DFT results

formula	space group	case	theory	remark	energy relative to the solution obtained from ferromagnetic initial spins [meV per V atom]
VPt2S6	R-3	antiferromagnetic order between adjacent (10-11) planes	HISS	doubtful: it includes the strain energy of another functional's geometry	-86.74
VTeS	P2/m	antiferromagnetic order between adjacent (001) planes	HISS	doubtful: it includes the strain energy of another functional's geometry	217.5